Calculated properties

compound; space group; case; theory; result
LiY2CuSe4; Pmc21; (010) surface; DFT-r2SCAN; VBM depth below vacuum 5.26 eV
NiFeCrSnO6; R3, No. 146; -; r2SCANh; "maximum local magnetic moment 3.96 μ_B; saturation magnetisation μ_0M_s 0.00 T; FM stabilisation energy against the most favourable competing order -44 meV per magnetic atom"
NiBe16Si16As32; P2, No. 3; -; DFT-HSE06; calculated E_gap with SO coupling 1.19 eV
Hf3C2Bi2; R-3m, No. 166; -; DFT-r2SCAN; atomic volume 19.7 Å3/atom
Zr2Ni2Cu5; C2/m; -; DFT-r2SCAN; "density ρ 8.51 g/cm^3; E_compound − E_competing phases 4 meV atom⁻¹; cohesive energy Ec 4.71 eV per atom; Fermi-level density of states 0.59 per eV per atom"
Hf2Ru5Ga2; P-3m1, No. 164; (10-10) surface; DFT-r2SCAN; E_surf 2.39 J/m^2
WMoP2N2; Pmc21, No. 26; -; DFT-HSE06; enthalpy of formation -0.48 eV per atom
BaIr2GeSi; P4/nmm, No. 129; -; DFT-r2SCAN; "shear modulus μ 56 GPa; E 136 GPa"
Ta8CoSiSb4H2; I422, No. 97; -; DFT-r2SCAN; atomic volume 17.5 Å3/atom
ZnTiMoO6; Pbcn, No. 60; start: r²SCAN; GW (G₀W₀@r2SCAN); calculated electronic band gap 4.08 eV
ScHf9N12; P2/m, No. 10; (310) surface, slab: large; RPBE; "H adsorption energy (RPBE) -0.15 eV; S adsorption energy (RPBE) -1.01 eV; DFT-RPBE ΔΔE_ads(H − S) 0.86 eV"
Ra2ZnTeO6; R-3m, No. 166; -; DFT-r2SCAN; r2SCAN electronic dielectric constant 4.04
BaLa3Cu20Au4; Pm, No. 6; -; DFT-PBEsol; specific surface energy of the easiest face in its most favourable termination 1.00 J/m^2
KCa2Ta3O10; P21/m, No. 11; -; DFT-r2SCAN; calculated electronic band gap 3.36 eV
Ca2MgMoO6; P21/c, No. 14; (010) surface; DFT-PBEsol; VBM depth below vacuum 6.30 eV
BaNbW2N6; P63/mcm; -; DFT-r2SCAN; "density ρ 7.27 g/cm^3; E_compound − E_competing phases 407 meV atom⁻¹; cohesive energy Ec 5.75 eV per atom; Fermi-level density of states 0.43 per eV per atom"